Q: What does transition-state theory on ωB97M-V give for the gas-phase reaction TaHI4 → TaI3 + HI (remark: not checked against measurements; spin-contaminated; the products need a change of spin)?
A: The log10(k∞/s⁻¹) at 200 °C is -10.1, the log10(k∞/s⁻¹) at 300 °C is -6.0 and the log10(k∞/s⁻¹) at 400 °C is -3.0.

Task: estimate the transition-state theory on ωB97M(2)//PBE0-D3(BJ) result for the gas-phase reaction TiH(OMe)3 → Ti(OMe)2 + MeOH (remark: not checked against measurements; the saddle lies below the separated products; the program warned about an electronic state; the products need a change of spin).
Answer: log10(k∞/s⁻¹) at 200 °C -12.4, log10(k∞/s⁻¹) at 300 °C -7.8 and log10(k∞/s⁻¹) at 400 °C -4.5

Q: What does transition-state theory on PBE0-D3(BJ) give for the gas-phase reaction BH2(nPr) → BH + C3H8 (remark: not checked against measurements)?
A: The log10(k∞/s⁻¹) at 200 °C is -29.3, the log10(k∞/s⁻¹) at 300 °C is -21.9 and the log10(k∞/s⁻¹) at 400 °C is -16.6.

Q: What does transition-state theory on CCSD(T)//PBE0-D3(BJ) give for the gas-phase reaction TeH(OSiMe3) → Te + SiMe3(OH) (remark: not checked against measurements; the products need a change of spin)?
A: The log10(k∞/s⁻¹) at 200 °C is -5.4, the log10(k∞/s⁻¹) at 300 °C is -2.2 and the log10(k∞/s⁻¹) at 400 °C is 0.1.

Task: estimate the transition-state theory on CCSD(T)//PBE0-D3(BJ) result for the gas-phase reaction AlH2(OiPr) → AlH2(OH) + propene (remark: not checked against measurements).
Answer: log10(k∞/s⁻¹) at 200 °C -15.7, log10(k∞/s⁻¹) at 300 °C -10.5 and log10(k∞/s⁻¹) at 400 °C -6.8

Q: What does transition-state theory on ωB97M(2)//PBE0-D3(BJ) give for the gas-phase reaction InMe2(NEtMe) → InMe2(NHMe) + C2H4 (remark: not checked against measurements)?
A: The log10(k∞/s⁻¹) at 200 °C is -16.3, the log10(k∞/s⁻¹) at 300 °C is -11.1 and the log10(k∞/s⁻¹) at 400 °C is -7.5.

Task: estimate the transition-state theory on r2SCAN-D4//PBE0-D3(BJ) result for the gas-phase reaction ZnCl(NMe2) → ZnHCl + MeN=CH2 (remark: not checked against measurements).
Answer: log10(k∞/s⁻¹) at 200 °C -5.4, log10(k∞/s⁻¹) at 300 °C -2.1 and log10(k∞/s⁻¹) at 400 °C 0.3

Q: What does transition-state theory on CCSD(T)//PBE0-D3(BJ) give for the gas-phase reaction Ge(nPr)Cl3 → GeHCl3 + propene (remark: not checked against measurements)?
A: The log10(k∞/s⁻¹) at 200 °C is -24.5, the log10(k∞/s⁻¹) at 300 °C is -17.8 and the log10(k∞/s⁻¹) at 400 °C is -13.1.

Task: estimate the transition-state theory on CCSD(T)//PBE0-D3(BJ) result for the gas-phase reaction TeH(nPr) → Te + C3H8 (remark: not checked against measurements; the products need a change of spin).
Answer: log10(k∞/s⁻¹) at 200 °C -4.8, log10(k∞/s⁻¹) at 300 °C -1.6 and log10(k∞/s⁻¹) at 400 °C 0.6

Q: What does transition-state theory on ωB97M(2)//PBE0-D3(BJ) give for the gas-phase reaction WHF3 → WF2 + HF (remark: not checked against measurements)?
A: The log10(k∞/s⁻¹) at 200 °C is -17.3, the log10(k∞/s⁻¹) at 300 °C is -11.9 and the log10(k∞/s⁻¹) at 400 °C is -8.2.

Task: estimate the transition-state theory on CCSD(T)//PBE0-D3(BJ) result for the gas-phase reaction GeH3(iBu) → GeH2 + isobutane (remark: not checked against measurements).
Answer: log10(k∞/s⁻¹) at 200 °C -13.2, log10(k∞/s⁻¹) at 300 °C -8.5 and log10(k∞/s⁻¹) at 400 °C -5.2

Task: estimate the transition-state theory on r2SCAN-D4//PBE0-D3(BJ) result for the gas-phase reaction HfEt4 → HfHEt3 + C2H4 (remark: not checked against measurements; the saddle lies below the separated products).
Answer: log10(k∞/s⁻¹) at 200 °C -1.0, log10(k∞/s⁻¹) at 300 °C 1.3 and log10(k∞/s⁻¹) at 400 °C 3.0